The reaction [C2H3O2]H* + HfCl4 → [C2H3O2]HfCl3* + HCl at a full inhibitor layer of acetic acid (bound by AcOH + OH* → C2H3O2* + H2O; 3.9 per nm²) on amorphous Ta2O5 with 4.7 OH/nm² (cell footprint 1.27 nm²) was studied in r2SCAN+rVV10 (remark: not checked against measurements; an unconfirmed saddle; one patch of a glass that a learned potential made; the slab has a lower form), where its apparent barrier (transition state vs. separated reactants) equals -0.42 eV and its energy barrier with respect to the adsorbed state equals 1.36 eV. an O vacancy in the near-interface region of crystalline monoclinic HfO2(001) on amorphous SiO2 (5.9 Å into the monoclinic HfO2 from interface 1, total charge 0, reaction: among the atoms of the O vacancy + H2, a step that breaks Hf-H, Hf-H and Hf-H and forms Hf-H and Hf-H) was studied in r2SCAN + harmonic transition-state theory (remark: one path at one site in one model; a more direct path may be much lower; only H's modes are counted, with one too many at the saddle; no tunnelling; not checked against measurements), where its forward H/D kinetic isotope effect at 125 °C equals 1.4 and its forward H/D kinetic isotope effect at 400 °C equals 1.1. A vacancy on O's site in β-Ga2O3 (C2/m) (fourfold O site, neutral, 1e20 defects/cm³) was studied in PBEsol (partly with r2SCAN force constants) + T-matrix and Boltzmann transport (remark: the same calculation in r2SCAN missed its lab check; the longest shear waves are probably too slow; a lower structure may have been missed; this charge state may not be the stable one), where its ⟨τph-def⁻¹⟩ at 1 THz equals 0.86 ns⁻¹. SiH2I2 bound to hydroxylated bixbyite-phase Y2O3(111), areal density of bridging OH 3.1/nm² (molecular adsorption, coverage 0.52 nm⁻²) was studied in RPBE-D3//r2SCAN+rVV10 (remark: not checked against measurements; at best metastable, as a reacted form is lower in r2SCAN+rVV10), where its E_ads (negative for stable adsorption) equals -1.46 eV. Within r2SCAN, an In atom (bonded to 5 O; 3.61 Å from the defect) at an O vacancy (charge +2; the missing O was bonded to 1 In and 2 Ga; nearest metals In at 2.1 Å, Ga at 2.6 Å, Ga at 2.6 Å, In at 3.3 Å and Zn at 3.4 Å) in amorphous InGaZnO4 with a low mass density of 5.53 g cm⁻³ (remark: not checked against measurements; a learned potential made the glass; without the cell's charged background, about 0.2 eV higher per unit of positive charge; with the core hole its sign may differ) is found to have an In 1s BE shift (initial state only) vs. mean In BE of the defect-free film of -0.33 eV and an initial-state In 1s core-level binding energy shift relative to the same atom in the defect-free structure of -0.04 eV. Within r2SCAN+rVV10, the reaction N-H* + MoO2Br2 → N-MoOBr2(OH)* on amorphous Si3N4, surface groups: 4.3 NH2/nm² + 4.3 NH/nm² (cell footprint 1.16 nm²) (remark: not checked against measurements; its edge-sharing tetrahedra may be unusually reactive; one patch of a glass that a learned potential made; the product is barely a minimum; the slab has a lower form) is found to have a reaction energy before product desorption, relative to the separated reactants of -0.78 eV. Within B2GP-PLYP-D3(BJ)//ωB97X-D3(BJ), the reaction SiH(NH2)2(g) + e⁻ → SiH(NH2)⁻(g) + NH2(g) (remark: not checked against measurements) is found to have an Eth (thermochemical, 0 K) of 2.91 eV. Within r2SCAN, monoclinic (P21/c) Hf0.5Zr0.5O2 with Y on 6.25% of the cation sites and Ta on 6.25% of the cation sites (clamped to the polar phase's (001) plane at +2% biaxial strain, in its own lowest orientation, one quasi-random Hf14Zr14Y2Ta2O64 cell) (remark: not checked against measurements) is found to have a mean static relative permittivity at constant strain of 19.4, a static permittivity normal to the film at fixed strain, with its long axis in the film's plane and its twofold axis in the film's plane of 22.1, a mean optical dielectric constant of 4.69, a smallest principal component of the clamped static dielectric tensor of 16.2, an intermediate principal value of the clamped static dielectric tensor of 19.9 and an ε_max^S (static, largest principal value) of 22.2. an Sc adatom on suspended graphene with a double vacancy in which 4 of the edge carbons are substituted by O was studied in rev-vdW-DF2 on r2SCAN+rVV10 geometries (remark: the same calculation in r2SCAN+rVV10 missed its lab check), where its −ΔE_ads at the most stable site, relative to the free atom equals 4.54 eV, its saddle-point energy for passing through, measured from the free-atom limit equals -3.30 eV, its ΔE at the most stable site, relative to an adatom on the defect-free sheet equals -2.99 eV and its transition-state energy for passing through the sheet, relative to an adatom on the pristine sheet equals -1.75 eV. Within HSE06 on r2SCAN geometries, a Zn atom (neighbours O at 1.95, 1.98 and 1.99 Å; nearest metal Zn at 2.65 Å; 2.04 Å from the defect) at an O vacancy holding one H (charge 0; as H on metal; the missing O was bonded to 1 In and 3 Zn; nearest metals Zn at 2.0 Å, Zn at 2.2 Å, Zn at 2.3 Å, In at 2.4 Å and Zn at 2.7 Å) in amorphous oxide of In and Zn in the atomic ratio 1:2 (remark: not checked against measurements; a learned potential made the glass; it may ionize in a larger cell; the isotropic part lacks core polarization; this form is never the stable one in HSE06) is found to have an isotropic ⁶⁷Zn hyperfine coupling constant of 250 MHz, a ⁶⁷Zn HFC tensor principal value of least magnitude of 237 MHz, a principal value of A(⁶⁷Zn) with the second-largest magnitude of 241 MHz and a ⁶⁷Zn hyperfine coupling Azz (largest-magnitude principal value) of 271 MHz. An O atom (bonded to 1 Ga and 3 Zn at 1.91 to 2.23 Å) in amorphous In-Ga-Zn oxide (In:Ga:Zn = 1:3:6) (defect-free, quenched sample 2) was studied in r2SCAN with semicore states (remark: such values missed their lab check; a learned potential made the glass), where its ¹⁷O QCC (C_Q) equals 1.50 MHz. Within transition-state theory on HSE06-D3(BJ)//r2SCAN+rVV10, GeCl4 adsorbed on dehydrated surface of amorphous SiO2 bearing strained, exposed Si centers and 1.4 free OH groups per square nanometer (in-plane cell area 1.45 nm², pressure of the gas 10 Pa) (remark: not checked against measurements; one patch of a glass that a learned potential made; the slab has a lower form) is found to have a log10 of the equilibrium fractional coverage by the intact molecule at 250 °C, ignoring reactions of -6.0. O elimination from cyclo[C(CH2CH3)(O)CHCHCHCH]* to give (EtCp)* + O* on Ru(10-15) was studied in harmonic transition-state theory on r2SCAN+rVV10//rev-vdW-DF2 (remark: the same calculation in rev-vdW-DF2 missed its lab check on barriers), where its decadic logarithm of the forward rate coefficient in s⁻¹ at 200 °C equals 11.1, its decadic logarithm of the forward rate coefficient in s⁻¹ at 300 °C equals 11.4, its decadic logarithm of the forward rate coefficient in s⁻¹ at 400 °C equals 11.7 and its log10 of the reverse rate coefficient in s⁻¹ per surface site at 300 °C, for unit coverages of the reacting species equals -2.4. Within DD-PBE0 on HSE06 geometries, Si on the Hf site in ferroelectric orthorhombic HfO2 (charge +1, spin 1/2, about C1 symmetry, nucleus: Hf with 7 O at 2.01 to 2.48 Å, 2.48 Å from the atom with the most spin) (remark: the electron may be partly the host's own; the isotropic part lacks core polarization) is found to have an isotropic hyperfine coupling constant of ¹⁷⁷Hf of -3.88 MHz and a ¹⁷⁷Hf anisotropic hyperfine parameter b (A∥ = a + 2b) of 0.17 MHz. gaseous tBuOH⁺ (doublet, cation of: tert-butanol) was studied in ωB97X-D3(BJ), where its zero-point energy equals 3.642 eV. HfO2 with the monoclinic P21/c structure and dual cation substitution by La (12.5%) and Ta (12.5%) (0 GPa, Hf24La4Ta4O64 quasirandom supercell, single configuration) was studied in HSE06 on r2SCAN+rVV10 geometries (remark: not checked against measurements), where its calculated E_gap (counting any defect levels) equals 4.86 eV. Within HSE06, substitutional germanium (Ge_Ga) with additional hydrogen near the a-HfO2/a-InGa3Zn2O8 heterointerface (3.3 Å into the a-InGa3Zn2O8 from interface 1) (remark: one site in one model; includes a wider rearrangement of the stack; not checked against measurements) is found to have a passivation reaction energy referenced to H2 molecules, with the Fermi level at mid-gap of amorphous InGa3Zn2O8 (negative = exothermic) of -1.93 eV. Within scalar-relativistic Hartree-Fock, an isolated pair of neutral Al and Ta atoms (lowest electronic state found, classical scattering by the repulsive part of the potential, by centre-of-mass energy) (remark: not checked against measurements) is found to have a diffusion cross-section Q⁽¹⁾ at E = 100 eV of 3.99 Å², a diffusion cross-section Q⁽¹⁾ at E = 300 eV of 2.36 Å², a diffusion cross-section Q⁽¹⁾ at E = 1000 eV of 1.19 Å² and a diffusion cross-section Q⁽¹⁾ at E = 3000 eV of 0.603 Å². Within RPBE, atomic Al adsorbed on an L1_2 Al3Sc(211) slab ending in a mixed Al–Sc layer (ideal bulk truncation, energetically most favorable termination) (remark: not checked against measurements) is found to have a ΔEf^eff vs. stoichiometric bulk at 300 °C of 0.19 eV. Within r2SCAN+rVV10, an H-decorated MoS2 single layer, 8.6 H adatoms per nm² (simulation cell with a 1.40 nm² cross-section parallel to the surface) (remark: a rebuilt layer, which a real surface needn't reach) is found to have a vacuum-referenced valence-band maximum (VBM) of the slab of -4.88 eV and a conduction band edge position of the slab vs. vacuum of -4.61 eV. the gas-phase dissociative ionization e⁻ + SiH3(NEt2) → SiH2(NEt2) + H⁺ + 2 e⁻ was studied in PBE0-D3(BJ)//ωB97X-D3(BJ) (remark: not checked against measurements), where its Eth (thermochemical, 0 K) equals 17.19 eV. the formation of Al(CH3)2 and H2O from AlH(CH3)2 and OH via gas-phase abstraction was studied in transition-state theory with Eckart tunneling on r2SCAN-D4//ωB97X-D3(BJ) (remark: in ωB97M-V at 300 °C it's limited by collisions, so only an upper bound; overstated, as the saddle lies below the reactants), where its log10 rate constant (cm3 molecule-1 s-1, 100 °C, high-P limit) equals -9.2, its log10 rate constant (cm3 molecule-1 s-1, 200 °C, high-P limit) equals -9.2, its log10 rate constant (cm3 molecule-1 s-1, 300 °C, high-P limit) equals -9.1 and its log10 rate constant (cm3 molecule-1 s-1, 400 °C, high-P limit) equals -9.1. An O atom (bonded to 2 In and 2 Zn; 3.30 Å from the defect) at interstitial H (charge -1; as H on metal; nearest metals In at 1.8 Å, Zn at 2.3 Å, Zn at 2.7 Å, Zn at 2.9 Å and Zn at 3.0 Å) in amorphous In-Zn oxide (In:Zn = 1:1) was studied in HSE06 on r2SCAN geometries (remark: such values missed their lab check; a learned potential made the glass; usually not the lowest form at this charge; includes a lasting rearrangement of the glass), where its ¹⁷O QCC (C_Q) equals -1.34 MHz. magnesium substituted for silicon at the (110) twin boundary in MnP-structured NiSi (solute coverage 1.47 atoms/nm²) was studied in RPBE (remark: not checked against measurements), where its most-stable-site segregation energy, bulk NiSi same-site reference, negative when bound equals -0.38 eV.